When Sn-119 Mossbauer data on SnB₂O₃F₂ (space group P31m) is calculated with r2SCAN, the chemical isomer shift of tin relative to SnO₂ or CaSnO₃ is 4.06 mm/s, the quadrupole splitting ΔEQ of Sn is 1.44 mm/s, the principal component of the electric field gradient at the tin site is -17.4 ×10²¹ V/m² and the (Vxx − Vyy)/Vzz at the Sn site is 0.00.
When Zn₅Al₄ (space group I4/mmm) is calculated with r2SCAN, the volume-normalized absorption cross section of a small nanosphere in water (400–700 nm) is 5.3 μm²/μm³ and the volume-normalized absorption cross section of a small nanosphere in water (700–1350 nm) is 0.72 μm²/μm³.
We ran r2SCAN on Sc₄GaCBi (space group Cmcm) and found that its imaginary dielectric function ε2 (interband only) at 0.5 eV is 26, its imaginary dielectric function ε2 (interband only) at 0.75 eV is 27, its imaginary dielectric function ε2 (interband only) at 1 eV is 21, its imaginary dielectric function ε2 (interband only) at 1.25 eV is 22, its imaginary dielectric function ε2 (interband only) at 1.5 eV is 24 and its imaginary dielectric function ε2 (interband only) at 2 eV is 13.
We ran r²SCAN+rVV10 on H₂SeO₃ (space group P2₁2₁2₁) and found that its energy separation between the two highest valence bands is 0.00 eV.
We ran r2SCAN on PbYIO6 (space group P-31c) and found that its calculated smallest same-k valence-to-conduction gap with SOC is 2.31 eV.
We ran HSE06 on VO(SeO3) (space group P21/c) and found that its calculated VBM–CBM gap is 3.2 eV.
When MgSc4S5 (space group I4/m) is calculated with r2SCAN, the imaginary dielectric function ε2 (interband only) at 3 eV is 0.59 and the imaginary dielectric function ε2 (interband only) at 5 eV is 5.9.
When Y₆SnP₂Te₃ (space group C2/m) is calculated with r²SCAN+rVV10, the bare conduction-electron plasma energy Ep is 3.26 eV, the minimum unscreened plasma energy over polarizations is 2.46 eV, the lowest plasmon energy ħω_pl is 15.84 eV, the solar absorptance of an opaque sample is 63 %, the luminous transmittance of a 10 nm thick film is 49 % and the energy width ΔE of the hyperbolic window is 0.06 eV.
We ran r²SCAN+rVV10 on C₁₄H₁₃NO₅ (space group P1̄) and found that its hole effective mass mh* at 18° from [100] is 6.9 m_e, its effective mass of holes in a direction inclined at 10° to [11̄1] is 14 m_e and its effective mass of holes in a direction inclined at 3° to [011] is 19 m_e.
When UGeCl6 (space group R-3) is calculated with HSE06, the calculated VBM–CBM gap is 2.4 eV.
When DyYCu₂O₂Se₂ (space group P4mm) is calculated with r2SCAN, the energy separation between the two highest valence bands is 0.00 eV.
We ran r²SCAN+U on LaCu₃Ni₄O₁₂ (space group Im3̄) and found that its μ0M is 0.24 T and its spin polarization at the Fermi level is 100 %.
When RbThS₂F (space group P2₁/m) is calculated with r²SCAN+rVV10, the minimum Th–F interatomic distance is 2.17 angstrom, the minimum Th–S interatomic distance is 2.74 angstrom and the minimum Rb–F interatomic distance is 2.76 angstrom.
We ran r2SCAN on Na3CrH7 (space group Cm) and found that its total magnetic moment per atom is 0.0 μ_B/atom.
When BiVO₄ (space group Pnna) is calculated with HSE06, the calculated VBM–CBM gap is 3.3 eV.
When Ca₂CuCoN₂ (space group Pmmm) is calculated with r²SCAN shifted to the HSE06 gap, the static refractive index n(0) is 3.23, the high-frequency relative permittivity is 10.4, the refractive index at 589 nm is 2.89, the long-wavelength birefringence is 0.520, the refractive-index anisotropy at 589 nm is 1.523 and the threshold energy for direct absorption of 1 per micrometer is 1.26 eV.